[r2SCAN+rVV10] tetragonal potassium indium telluride (KInTe2) (I4/mcm, tetragonal) (remark: without LO-TO splitting): top zone-centre optical mode = 190 cm⁻¹
[r2SCAN meta-GGA] Ti2C (Fd-3m): phonon contribution to the Helmholtz free energy (T = 50 K) = 71 meV atom⁻¹, phonon contribution to the Helmholtz free energy (T = 100 K) = 70 meV atom⁻¹, phonon contribution to the Helmholtz free energy (T = 200 K) = 63 meV atom⁻¹, phonon contribution to the Helmholtz free energy (T = 298 K) = 49 meV atom⁻¹, phonon contribution to the Helmholtz free energy (T = 600 K) = -28 meV atom⁻¹, phonon contribution to the Helmholtz free energy (T = 1000 K) = -186 meV atom⁻¹
[r2SCAN meta-GGA] orthorhombic Y2P4O13 (C2221, orthorhombic): static εr = 6.6
[r2SCAN meta-GGA] CsSm2CuSe4 (Cmcm): Cu rms vibrational amplitude per axis at 0 K = 5.3 pm, Cu rms vibrational amplitude per axis at 300 K = 12.7 pm, Se rms vibrational amplitude per axis at 0 K = 4.3 pm, Se rms vibrational amplitude per axis at 300 K = 10.0 pm, Cs rms vibrational amplitude per axis at 0 K = 4.4 pm, Cs rms vibrational amplitude per axis at 300 K = 11.8 pm
[HSE06+SOC] Mg2Cd2TeSe3 (C2), electrons: Seebeck coefficient α for a doping density of 1e+18/cm³ at 600 K = -359 uV/K, Seebeck coefficient α for a doping density of 1e+19/cm³ at 600 K = -175 uV/K, Seebeck coefficient α for a doping density of 1e+20/cm³ at 600 K = -54 uV/K
[r2SCAN meta-GGA] orthorhombic Sr2YCu2AlO7 (Ima2, orthorhombic): mean Sr on-site force constant = 115 N/m, mean Y on-site force constant = 175 N/m, mean Cu on-site force constant = 238 N/m, mean Al on-site force constant = 446 N/m, mean O on-site force constant = 181 N/m
[r2SCAN meta-GGA] cubic Hf-Be compound HfBe13 (Fm-3c, cubic): formation enthalpy = -0.19 eV/atom
[r2SCAN+SOC] monoclinic thallium copper selenide (TlCu3Se2) (C2/m, monoclinic) (remark: The undoped crystal's own electrons and holes change the coefficient by 10 μV/K or more up to 10¹⁹ per cm³ at 300 K, up to 10²⁰ at 600 K and up to 10²⁰ at 900 K, and the second set's often at heavier doping and lower temperature too. Those values, of which some even have their sign reversed, hang on the gap, and on giving electrons and holes the same relaxation time. r2SCAN usually makes a gap too narrow. HSE06 gives these bands a gap of 0.62 eV): intrinsic Seebeck coefficient along the direction of highest electrical conductivity at 300 K = 156 uV/K, intrinsic Seebeck coefficient along the direction of highest electrical conductivity at 600 K = 62 uV/K, intrinsic Seebeck coefficient along the direction of highest electrical conductivity at 900 K = 25 uV/K, S (undoped, second-best conducting axis, 300 K) = -400 uV/K, S (undoped, second-best conducting axis, 600 K) = -265 uV/K, S (undoped, second-best conducting axis, 900 K) = -205 uV/K